DFT results

compound, symmetry, system, theory, remark, substitutional energy [eV]
In6AsSb5, P4mm, "Pb substituting for In (next to 2 In and 8 Sb), 1 in 12", PET-MAD-S 1.6 (machine-learned potential), -, 0.01
wurtzite InAs, "P6₃mc, no. 186", "Hg-for-In substitution, site fraction 1/18", HSE, doubtful: it includes the strain energy of another functional's geometry, 1.58
D022 TaPd3, I4/mmm, "Be substituting for Pd (site 2 of 2), 1 in 27", r²SCAN, -, 0.98
Si₁₁C₃, "Cm, no. 8", "Sb-for-Si substitution (site 7 of 11), site fraction 1/33", GGA-PBEsol, -, 1.31
Cr3Si-type Nb₃Pt, -, "Al-for-Nb substitution, site fraction 1/24", r²SCAN, -, -0.53
SnGeSi₂O₈, "P2/m, no. 10", "Sb-for-Sn substitution, site fraction 1/4", r²SCAN, doubtful, 3.05
Pt₂PdAl, "P4/mbm, no. 127", "Hg-for-Al substitution, site fraction 1/8", MS-PBEl, doubtful: it includes the strain energy of another functional's geometry, 3.21
Hf₃S₅Te, "P3m1, no. 156", "Se-for-Te substitution, site fraction 1/4", rVV10, -, -0.86
SrPd₂SnAs, "Cmme, no. 67", "Si-for-As substitution, site fraction 1/6", GGA-PBEsol, -, 0.13
Ba₂Al₃, "P1̄, no. 2", "Zn-for-Al substitution (site 1 of 2), site fraction 1/18", PET-OMat-S (machine-learned potential), -, 0.03
SnGeSi₄, "P3m1, no. 156", "Ga-for-Ge substitution (next to 1 Ge and 3 Si), site fraction 1/6", HSE, -, 0.06
Ge₄SeTe₃, "Cm, no. 8", "P-for-Se substitution, site fraction 1/4", LDA, -, 0.82
Al₃B₃P₄As₂, "Cm, no. 8", "Ni-for-Al substitution (site 1 of 3), site fraction 1/6", LDA, doubtful: it includes the strain energy of another functional's geometry, 0.49
Mg2Si2P3As, C2, "Te substituting for P (site 2 of 2), 1 in 12", r²SCAN, -, 1.54
V3Mo4, R-3, "Fe substituting for Mo (next to 2 Mo and 6 V), 1 in 16", HSE, doubtful, 1.39
Sc₂Rh₅B₂Ge, "P4/mbm, no. 127", "Ti-for-Sc substitution, site fraction 1/8", HSE, -, 1.05